Simulation summary

Within HSE06 with spin-orbit coupling where it matters, over all directions, LaBi2Te4I [P3m1] (carriers: electrons) is found to have an electron effective mass m* of 0.24 m_e.

chalcopyrite BeSiN2 [I-42d] (carriers: holes) was studied in a thermal average over PBEsol's bands (fitted to HSE06's, with spin-orbit coupling), where its hole conductivity effective mass (HSE06 bands) equals 1.098 m_e.

Zr5BC4 [I4/m] was studied in r²SCAN, where its incompressibility equals 215 GPa.

Ti4Be2C5 [P-3m1] was studied in r²SCAN, where its incompressibility equals 251 GPa.